Calculated properties

LDA run on FeTi2S4(001) slab (C2/m), 15.0 Å film (remark: doubtful) finished: γ_surf = 1.90 J/m^2
WC run on HfTiSi4(010) slab (Amm2), 7.2 Å film (remark: doubtful: it includes the strain energy of another functional's geometry) finished: γ_surf = 2.13 J/m^2
PBEsol run on PbBi (Fm-3m), (001) surface, 6.4 Å film finished: γ_surf = 0.20 J/m^2
PBE+D4 run on GaBNP (R3m), (11-20) surface, 8.0 Å film (remark: doubtful: it includes the strain energy of another functional's geometry) finished: γ_surf = 1.65 J/m^2
r2SCAN run on RhPtAl2(110) slab (P4/mmm), 6.6 Å film (remark: doubtful: it includes the strain energy of another functional's geometry) finished: γ_surf = 1.37 J/m^2
PBEsol run on WC-type NbN (P-6m2), (11-20) surface, 13.2 Å film finished: γ_surf = 3.23 J/m^2
PW91 run on full-Heusler MnRh2Ge(110) slab, 4.3 Å film (remark: doubtful: it includes the strain energy of another functional's geometry) finished: γ_surf = 1.48 J/m^2
PBEsol run on TaW2N3(10-10) slab (P-62m), 17.3 Å film finished: γ_surf = 2.28 J/m^2